Simulation summary

Crystal  Space group  Theory  Mean atomic volume [Å³ per atom]
Ta₄NbW  C2/m, #12  r2SCAN  17.6